Calculated properties

When Sr2Cu2HfSe5 (strontium copper hafnium selenide) (space group #12) is calculated with HSE06 hybrid DFT, the calculated lowest direct band-gap energy E_dir is 1.141 eV and the hole effective mass (harmonic mean over directions) is 0.428 m₀.

When Ga4S4TeSe (space group #44) is calculated with vdW-DF-cx, the calculated lowest direct band-gap energy E_dir is 2.138 eV.

We ran GW (G₀W₀@r2SCAN) on Ga3Al2BP6 (space group P3m1) and found that its calculated lowest direct band-gap energy E_dir is 1.615 eV.

When Sr3Ti2ZrO9 (strontium titanium zirconium oxide) (space group #164) (-2.4% isotropic strain within the (0001) plane) is calculated with HSE06 hybrid DFT, the calculated lowest direct band-gap energy E_dir is 3.967 eV.